rMS-RPBEl run on MnP-type PdSi (Pnma) finished: DOS within ~0.4 eV of E_F = 0.268 states/eV per atom
TASK run on YHBrI (#160), 2D form, 3-layer-thick film (remark: doubtful) finished: ionization energy = 6.67 eV